Calculated properties

Formula; Space group; Theory; Shortest distance from Sb to its first shell of neighbours [Å]; Longest distance from Sb to its first shell of neighbours [Å]
Co2SbAsS2; P21; HSE; 2.434; 2.470
LiSeSbS; Pm; GGA-PBEsol; 2.387; 2.387
ordered InSb0.75P0.25; Cm; r²SCAN; 2.780; 2.859
Ga3AlP2Sb2; C2; r²SCAN; 2.631; 2.650